Simulation summary

According to GGA-PBE, CdSiN2 in R3m (at 4 GPa) has a lowest optical phonon frequency at Γ (imaginary shown as negative) of 113.7 cm⁻¹.
According to GGA-PBE, ordered Al₀.₅Ga₀.₅P in P-4m2, #115 (-2.25% uniaxial strain along [110]) has a lowest optical phonon frequency at Γ (imaginary shown as negative) of 120.9 cm⁻¹.
According to rev-vdW-DF2, SnSeTe in R3m, #160 has a lowest optical phonon frequency at Γ (imaginary shown as negative) of 56.14 cm⁻¹.
At the PET-MAD-S 1.6 (machine-learned potential) level, anti-CdI2-type disilver oxide (+4.5% biaxial strain in the (0001) plane, other dimensions held) shows a lowest optical phonon frequency at Γ (imaginary shown as negative) of 99.52 cm⁻¹.
At the GGA-PBE level, antifluorite dipotassium selenide in Fm-3m, #225 (on the lattice of K2S) shows a lowest optical phonon frequency at Γ (imaginary shown as negative) of 135.8 cm⁻¹ and a mean high-frequency relative permittivity of 3.326.
According to PET-OMAD-S+D3(BJ) (machine-learned potential), HfZrSe4 in P-3m1 has a lowest optical phonon frequency at Γ (imaginary shown as negative) of 35.68 cm⁻¹.
At the r2SCAN+rVV10 level, titanium disulphide in P-3m1, #164 shows a lowest optical phonon frequency at Γ (imaginary shown as negative) of 135.4 cm⁻¹.
According to rigid-ion Morse (force field), Li8SnO6 in P63cm has a lowest optical phonon frequency at Γ (imaginary shown as negative) of 57.91 cm⁻¹.
At the Tersoff (force field) level, Ge₅Si in Imm2, #44 (-2% uniaxial strain along [100]) shows a lowest optical phonon frequency at Γ (imaginary shown as negative) of 135.4 cm⁻¹.
At the PBE+D3(BJ) level, SrCaPI in Pmm2, #25 shows a lowest optical phonon frequency at Γ (imaginary shown as negative) of 20.32 cm⁻¹.
At the PBE+D3(BJ) level, alpha-arsenic (+2.4% uniaxial strain along [1-100]) shows a lowest optical phonon frequency at Γ (imaginary shown as negative) of 145.0 cm⁻¹.
At the r²SCAN level, InGaAs2 in P3m1 (-0.75% biaxial strain in the (11-20) plane) shows a lowest optical phonon frequency at Γ (imaginary shown as negative) of 48.69 cm⁻¹.
At the PET-OMat-S (machine-learned potential) level, TiTaSi₂ in Pmm2, #25 shows a lowest optical phonon frequency at Γ (imaginary shown as negative) of 98.79 cm⁻¹.
At the PET-MAD-S 1.6 (machine-learned potential) level, ordered In₀.₈Al₀.₂P₀.₄Sb₀.₆ in R3m, #160 shows a lowest optical phonon frequency at Γ (imaginary shown as negative) of 28.44 cm⁻¹.
At the PET-OMat-S+D3(BJ) (machine-learned potential) level, ordered InP₀.₈As₀.₂ in Imm2, #44 shows a lowest optical phonon frequency at Γ (imaginary shown as negative) of 47.39 cm⁻¹.
At the GGA-PBE level, a 2D slab of boron monoarsenide shows a lowest optical phonon frequency at Γ (imaginary shown as negative) of 179.6 cm⁻¹.
According to GGA-PBE, cubic CsPbF3 in Pm-3m has a lowest optical phonon frequency at Γ (imaginary shown as negative) of -50.29 cm⁻¹.
At the GGA-PBEsol level, HfTa2W2Cr in C2/m shows a lowest optical phonon frequency at Γ (imaginary shown as negative) of 97.85 cm⁻¹.
At the GGA-PBEsol level, AgCuN in P-6m2, #187 shows a lowest optical phonon frequency at Γ (imaginary shown as negative) of 98.19 cm⁻¹.
At the GGA-PBEsol level, a 2D slab of gallium monoselenide shows a lowest optical phonon frequency at Γ (imaginary shown as negative) of 49.18 cm⁻¹.
At the GGA-PBEsol level, ordered Mg₀.₅Zn₀.₅O in R-3m, #166 (+2.4% biaxial strain in the (0001) plane) shows a lowest optical phonon frequency at Γ (imaginary shown as negative) of 153.3 cm⁻¹.
At the PET-OMAD-S (machine-learned potential) level, HfWCN in P3m1, #156 shows a lowest optical phonon frequency at Γ (imaginary shown as negative) of 124.0 cm⁻¹.
According to BLYP+D3(BJ), chloromagnesite (anhydrous magnesium chloride) has a lowest optical phonon frequency at Γ (imaginary shown as negative) of 166.2 cm⁻¹.
According to r2SCAN+rVV10, H2NiO2 in P-3m1 (at 1 GPa) has a lowest optical phonon frequency at Γ (imaginary shown as negative) of 338.0 cm⁻¹.
According to PET-OMat-S (machine-learned potential), α-GeTe in R3m (+0.8% biaxial strain in the (11-20) plane) has a lowest optical phonon frequency at Γ (imaginary shown as negative) of 98.59 cm⁻¹.
According to SevenNet-0 (machine-learned potential), half-Heusler ScPtSb in F-43m has a lowest optical phonon frequency at Γ (imaginary shown as negative) of 138.0 cm⁻¹.
According to SevenNet-0 (machine-learned potential), RuCoSn₈ in I-4c2, #120 has a lowest optical phonon frequency at Γ (imaginary shown as negative) of 21.16 cm⁻¹.
At the LDA level, ordered In₀.₂₅Al₀.₇₅ in P-6m2, #187 (on the lattice of CdAl3) shows a lowest optical phonon frequency at Γ (imaginary shown as negative) of 46.08 cm⁻¹.
At the PBE+D3(BJ) level, AlB3P4 in Pmm2 (at 1.5 GPa) shows a lowest optical phonon frequency at Γ (imaginary shown as negative) of -245.2 cm⁻¹.
At the GGA-PBEsol level, ordered Ga₀.₅Al₀.₅As₀.₅Sb₀.₅ in P3m1, #156 shows a lowest optical phonon frequency at Γ (imaginary shown as negative) of 46.62 cm⁻¹.
At the PBE+D4 level, a 2D slab of lithium bromide (+0.8% biaxial strain in its plane) shows a lowest optical phonon frequency at Γ (imaginary shown as negative) of 62.47 cm⁻¹.
At the GGA-PBEsol level, Ga₂AlPAs₂ in I-4m2, #119 (-1.2% biaxial strain in the (100) plane) shows a lowest optical phonon frequency at Γ (imaginary shown as negative) of 77.27 cm⁻¹.